Simulation summary

formula, space group, case, theory, remark, surface energy [J/m2]
tantalum nitride Ta2N, I4_1/amd, "(110) face, thickness t = 4.6 Å", optB86b-vdW, doubtful: it includes the strain energy of another functional's geometry, 3.3
Co-Fe compound CoFe, Cmmm, "(100) face, thickness t = 4.2 Å", MACE-MPA-0 (machine-learned potential), -, 2.6
ordered Nb0.5Ta0.5C, P4/mmm, "(110) face, thickness t = 4.4 Å", DFT-PBEsol, -, 1.9
tantalum tungsten nitride TaWN2, P3m1, "(11-20) face, thickness t = 4.5 Å", DFT-PBEsol, "doubtful: the cells may differ in a second way, such as a distortion that only some of them made, so their differences needn't come from the stated change", 1.6
strontium calcium osmium hydride SrCaOsH6, F-43m, "(110) face, thickness t = 5.2 Å", DFT-PBEsol, -, 0.7
yttrium scandium nitride YSc2N3, P-3m1, "(10-10) face, thickness t = 5.6 Å", DFT-PBEsol, -, 3.1
C40 TaSi2, P6422, "(0001) surface, 6.6 Å film", DFT-PBE, doubtful: it includes the strain energy of another functional's geometry, 2.4
Pd-Au compound PdAu, R-3m, "(11-20) face, thickness t = 8.6 Å", DFT-PBE, -, 1.3
Mn2CuAl, Pmmm, "(110) surface, 4.3 Å film", DFT-PBEsol, -, 1.9
TiGeSi, C2/c, "(001) surface, 4.4 Å film", MACE-MPA-0 (machine-learned potential), -, 1.5
Ti-Nb-Ga compound TiNbGa2, Pmmm, "(110) face, thickness t = 9.1 Å", DFT (LDA), -, 1.8
NiCuAl, F-43m, "(110) surface, 9.9 Å film", PET-OMat-S (machine-learned potential), -, 1.3